Calculated properties

ZrCl, sheet, +1.6% biaxial strain in its plane | r2SCAN meta-GGA | lowest q = 0 optical phonon frequency ν_opt (minus sign if imaginary): 97.32 cm⁻¹
tetragonal HfO2, at p = 2 GPa | DFT-LDA | lowest q = 0 optical phonon frequency ν_opt (minus sign if imaginary): 107.5 cm⁻¹ | direction-averaged optical dielectric constant: 5.230 | directionally averaged long-wavelength refractive index: 2.287 | optical anisotropy Δn (ne − no): -0.099 [measured: HfO2 (phase not stated) at ambient pressure: electronic permittivity 4 (from refractive index squared), refractive index 2.08 (at 480 nm)]